Task: estimate the r2SCAN result for an Cl atom replacing Si at the coincident-lattice interface between tetragonal MoSi<sub>2</sub>(110) and the O-terminated (0001) face of α-quartz SiO<sub>2</sub> (preferred site, area per solute 1.59 nm², surface cell ratio 9:7, relative rotation 19°, residual SiO<sub>2</sub> strain 4.4% / 4%) (remark: an idealized interface, with no sites tried inside the SiO2; the partner has distorted).
Answer: distance from the Cl solute to the nearest Si atom 2.29 angstrom, distance from the Cl solute to the nearest Mo atom 2.49 angstrom, distance from the Cl solute to the nearest O atom 2.78 angstrom, q<sub>Bader</sub> of the Cl solute -0.74 e and V<sub>Vor</sub>(Cl solute) 20.5 Å³